DFT results

## PaTl2NaSe4 in P2/m
r²SCAN+rVV10 results
effective electron mass at 2° to the [101] direction: 2.4 m_e
electron effective mass along [010]: 4.4 m_e
effective electron mass at 9° to the [10−1] direction: 20 m_e

## MnRb2I5 in I4mm
r²SCAN+U+rVV10 results
conduction-band effective mass parallel to the ab plane: 0.48 m_e
effective electron mass in the c direction: 9.3 m_e

## V3LiO6 in P1
r²SCAN+U results
effective mass of electrons at an angle of 19° to the normal of the (100) plane: 5.5 m_e
me* (14° from [001]): 6.2 m_e
effective electron mass at 18° to the b* axis: 20 m_e

## Np2Tl2O7 in C2/m
r2SCAN meta-GGA results
electron effective mass along [100]: 1.6 m_e
electron effective mass along [010]: 3.4 m_e

## MoGaSrO5 in C2/c
r²SCAN+U results
effective electron mass in the c direction: 1.3 m_e
me* (⊥ bc): 2.5 m_e
electron effective mass along [010]: 17 m_e

## C5H6ClNO5 in P-1
r²SCAN+rVV10 results
electron effective mass along a direction 9° from [100]: 1.5 m_e
effective electron mass at 4° to the [111] direction: 4.2 m_e

## PtO2 in R-3m
r²SCAN+rVV10 results
conduction-band effective mass parallel to the ab plane: 1.1 m_e
effective electron mass in the c direction: 1.8 m_e

## CaAlCmO4 in I4mm
r2SCAN meta-GGA results
conduction-band effective mass parallel to the ab plane: 0.80 m_e
effective electron mass in the c direction: 1.1 m_e

## AgTiO5As in C2/c
r2SCAN meta-GGA results
me* (6° from [001]): 0.74 m_e
electron effective mass along [010]: 2.2 m_e
effective mass of electrons at an angle of 6° to the normal of the (100) plane: 3.6 m_e

## Sr2TbRuO6 in P21/c
r2SCAN meta-GGA results
electron effective mass along [010]: 0.61 m_e
electron effective mass along [100]: 0.74 m_e

## MgYNaCl6 in P-31c
r²SCAN+rVV10 results
conduction-band effective mass parallel to the ab plane: 2.0 m_e
effective electron mass in the c direction: 23 m_e

## monoclinic ferric arsenate
r²SCAN+U results
electron effective mass along a direction 3° from [100]: 25 m_e
electron effective mass along [010]: 33 m_e

## tungsten dinitride (WN2) in P6422
r2SCAN meta-GGA results
conduction-band effective mass parallel to the ab plane: 0.27 m_e
effective electron mass in the c direction: 0.45 m_e

## CuGa2Se3I in Cm
r²SCAN+rVV10 results
electron effective mass along [010]: 0.16 m_e
me* (3° from [001]): 0.22 m_e
effective mass of electrons at an angle of 3° to the normal of the (100) plane: 0.29 m_e

## C13H14CdCl2N2 in P2/c
r²SCAN+rVV10 results
electron effective mass along [010]: 0.81 m_e
me* (12° from [001]): 1.6 m_e
effective mass of electrons at an angle of 12° to the normal of the (100) plane: 3.5 m_e

## C14H10ClN3Pt in C2/c
r²SCAN+rVV10 results
me* (18° from [001]): 3.5 m_e
effective mass of electrons at an angle of 18° to the normal of the (100) plane: 5.4 m_e
electron effective mass along [010]: 5.9 m_e